Simulation summary

Ca2ZrSnN4 in P2/m, 4 GPa; HSE06 hybrid DFT; cell volume per atom 12.8 Å^3/atom
BaMgHfSe4 in P4/nbm; r2SCAN meta-GGA (remark: without LO-TO splitting); ω_max(Γ) 323 cm^-1
2H-YCuO2 in P63/mmc; PET-OMat-S (machine-learned potential); Tr(κ_L)/3 at room temperature 18.22 W/m-K; κ_L perpendicular to c at room temperature 15.29 W/m-K; κ_L along the c axis at room temperature 24.09 W/m-K; average lattice thermal conductivity of the isotopically pure crystal at room temperature 18.35 W/m-K
NiAuSn4 in P4/mmm; r2SCAN meta-GGA; cell volume per atom 22.7 Å^3/atom
Y2MoAl3 in R-3m; PBEsol+DMFT; calculated bandgap energy 0.00 eV
Al2Se5 in C2/m, uniaxial [010] strain of -3%, laterally clamped; r2SCAN+D3(BJ) (remark: without LO-TO splitting); ω_max(Γ) 466 cm^-1
SrMg2H6 in P-31m; DFT-LDA; VRH shear modulus G 21.52 GPa; Young's modulus E in the Hill approximation 54.84 GPa; second-order elastic constant C11 79.52 GPa; second-order elastic constant C12 27.70 GPa; second-order elastic constant C13 24.61 GPa
Ba2CdH6 in Fm-3m; GGA-PBEsol; bulk modulus 39 GPa
Mg2Cd2Zn2Te5Se in Pm; PET-OMat-S (machine-learned potential); transverse acoustic velocity v_T in polycrystalline form 1.760 km/s; Debye temperature Θ_D from the average sound velocity 184.7 K
cubic ReO3 in Pm-3m, 6 GPa; r2SCAN meta-GGA; frequency of the lowest Γ-point optical mode (negative values denote imaginary frequencies) 374.1 cm^-1
SrSnWO6 in P312; HSE06 hybrid DFT; second-order elastic constant C33 96.74 GPa; second-order elastic constant C44 34.29 GPa; Poisson's ratio from the Hill-averaged bulk and shear moduli 0.306; longitudinal sound velocity v_l (polycrystalline) 4.979 km/s; transverse acoustic velocity v_T in polycrystalline form 2.634 km/s; Debye temperature Θ_D from the average sound velocity 359.4 K
LiCaCoH6 in F-43m, +2% (110) biaxial strain, out-of-plane dimension fixed; GGA-PBEsol; ε(0) 12.4
In6BiSb2Te2Se in C2/m; r2SCAN meta-GGA; calculated bandgap energy 0.00 eV
Cs2Cd2F4BrCl in I4mm; r2SCAN+D4; calculated bandgap energy 3.61 eV
B1 AlN, +1% (001) biaxial strain, out-of-plane dimension fixed; MEAM (force field); strain energy 3.317 meV/atom; direction-averaged in-plane stress σ_ip (positive for tension) 5.987 GPa
AgYPd2 in P4/mmm; HSEsol; frequency of the lowest Γ-point optical mode (negative values denote imaginary frequencies) 111.2 cm^-1